First-principles data

TASK predicts that In on Hf's site near the interface of amorphous HfO2 on amorphous InGaZnO4 (0.4 Å into the amorphous HfO2 from interface 1, at a site bonded to 6 O) (remark: one site in one model; a metastable level in HSE06; not converged with the cell's size; the same calculation in HSE06 missed its lab check) has a transition level above valence band of amorphous InGaZnO4 (0/-1) of 0.64 eV.

TASK gives substitutional C on the O site plus added H near the a-SiO$_2$/a-InGaZnO$_4$ heterointerface (interface model 2) (1.9 Å into the a-InGaZnO$_4$ from interface 1) (remark: one site in one model; a metastable level in HSE06; includes a wider rearrangement of the stack; an unsure charge correction; its depth differs with its charge; the same calculation in HSE06 missed its lab check) a transition level above valence band of amorphous InGaZnO4 (+4/+3) of 1.21 eV.

hybrid DFT (HSE06) predicts that Zn_Al near the a-Al$_2$O$_3$/a-InGaZnO$_4$ interface (4.9 Å from interface 2 in a-Al$_2$O$_3$, coordinated by 5 O) (remark: one site in one model; involves a charge at which the stack's own anions bond to each other; this method missed its lab check) has a transition level above valence band of amorphous InGaZnO4 (+1/0) of 1.07 eV, a transition level below conduction band of amorphous InGaZnO4 (+1/0) of 1.55 eV, a transition level above valence band of amorphous Al2O3 (+1/0) of 0.77 eV and a transition level below conduction band of amorphous Al2O3 (+1/0) of 4.67 eV.